DFT-HSE06 gives Br4 Cu2 K1 Li1(001) surface (I222) (4.2 Å film) a theoretical lowest direct bandgap of 4.161 eV.
HISS+SOC predicts that the (010) surface of CdZn4S3Te2 (Imm2) (4.1 Å film) has a theoretical lowest direct bandgap of 2.571 eV.
DFT-r2SCAN predicts that the (010) surface of HfW2RuO8 (Cmm2) (3.4 Å film) (remark: doubtful: the gap is so narrow that the bands may be crossed or inverted) has a theoretical lowest direct bandgap of 0.123 eV.
DFT-HSE06 gives LiSrBi (P4/nmm) a theoretical lowest direct bandgap of 1.166 eV.
DFT-HSE06 predicts that ZnGeO₃ ilmenite(101̄1) surface (16.5 Å film) has a theoretical lowest direct bandgap of 3.621 eV.
TASK predicts that the (110) surface of K5AuCl4 (C2/m) (12.6 Å film) (remark: doubtful) has a theoretical lowest direct bandgap of 5.327 eV.
DFT (LDA) gives Cd4 Hg1 Se5(112̄0) surface (R3m) (6.5 Å film) a theoretical lowest direct bandgap of 1.360 eV.
DFT (LDA) predicts that a two-dimensional structure of Mo1 S3 Se1 W1 (C2/m) (3 layers) has a theoretical lowest direct bandgap of 1.505 eV.
Experiment gives Cd1 O1 (rock salt, Fm-3m) a smallest direct gap of 2.3 eV. DFT-r2SCAN gives Cd1 O1 (P6₃/m) a theoretical lowest direct bandgap of 0.485 eV.
DFT-HSE06 predicts that Cd5ZnSe6 (P31m) has a theoretical lowest direct bandgap of 1.646 eV.
TASK gives In1 K1 Se1(110) surface (Cmcm) (11.8 Å film) a theoretical lowest direct bandgap of 0.525 eV.
HISS gives Cs2 Hg1 Sn1 Te4 (I4̄2m) a theoretical lowest direct bandgap of 2.193 eV and a harmonic mean of the directional hole effective masses of 0.596 m₀.
DFT-HSE06 predicts that the (010) surface of K2AgAuS2 (C2/m) (6.3 Å film) has a theoretical lowest direct bandgap of 3.060 eV.
As measured, bulk ZnAs2 (P21/c) has a band gap of 0.92 eV. HSE12 gives the (001) surface of ZnAs2 (P21/c) (11.7 Å film) a theoretical lowest direct bandgap of 0.936 eV.
DFT-HSE06 gives At3 Cs1 K2(101̄0) surface (P3̄m1) (9.0 Å film) a theoretical lowest direct bandgap of 3.112 eV.
DFT-HSE06 predicts that the (11-20) surface of LaZnPS (R-3m) (8.6 Å film) has a theoretical lowest direct bandgap of 2.291 eV.
DFT-HSE06 gives Cs2 H4 Ni1(100) surface (I4/mmm) (6.1 Å film) a theoretical lowest direct bandgap of 3.010 eV.
r²SCAN+rVV10 predicts that In1 Na5 O4(001) surface (Pmmn) (10.9 Å film) has a theoretical lowest direct bandgap of 1.759 eV.
DFT-HSE06 gives the (010) surface of MgCdZnSe3 (Imm2) (4.2 Å film) a theoretical lowest direct bandgap of 3.175 eV.
HSE06+D3(BJ) gives a two-dimensional structure of Sb1 Se1 (C2/m) (3 layers) (remark: doubtful) a theoretical lowest direct bandgap of 0.205 eV.
DFT-r2SCAN predicts that B2 Ga2 In1 Sb5(112̄0) surface (R3m) (4.1 Å film) has a theoretical lowest direct bandgap of 1.394 eV.
DFT-HSE06 gives Cd1 Hg2 S1 Se2 (Cmc2₁) a theoretical lowest direct bandgap of 0.587 eV.
HISS+SOC predicts that the (100) surface of YAuO (P4/nmm) (5.7 Å film) has a theoretical lowest direct bandgap of 0.713 eV.
DFT-HSE06 gives Be1 I3 Rb1(001) surface (C2/m) (18.0 Å film) a theoretical lowest direct bandgap of 5.003 eV.
HISS gives the (100) surface of Fr2SnI4 (I4/mmm) (6.1 Å film) a theoretical lowest direct bandgap of 2.527 eV.
DFT-HSE06 predicts that Ba2 Cu2 Hf1 S5(010) surface (C2/m) (3.9 Å film) has a theoretical lowest direct bandgap of 2.939 eV.
HSE12 predicts that Hf1 S8 Sn2 Zr1 (I4̄m2) has a theoretical lowest direct bandgap of 2.448 eV.
DFT-HSE06 gives Cd1 S2 Sn1(101̄0) surface (P6₃mc) (14.1 Å film) (remark: doubtful: the cells may differ in a second way, such as a distortion that only some of them made, so their differences needn't come from the stated change) a theoretical lowest direct bandgap of 1.751 eV.
MS-PBEl predicts that I5 K1 Na4(100) surface (I4/mmm) (9.3 Å film) has a theoretical lowest direct bandgap of 3.902 eV.
DFT (LDA) gives Al1 B1 N2(010) surface (Pc) (16.9 Å film) a theoretical lowest direct bandgap of 3.099 eV.
DFT (LDA) gives a two-dimensional structure of Hf1 Se6 Sn2 (P3̄1m) (1 layer) a theoretical lowest direct bandgap of 0.558 eV.
In experiments on bulk Ga1 P1 (zincblende, F-43m), the smallest direct gap is 2.78 eV (300 K). DFT-HSE06 predicts that Ga1 P1(001) surface (P4₂/mnm) (7.7 Å film) has a theoretical lowest direct bandgap of 2.373 eV.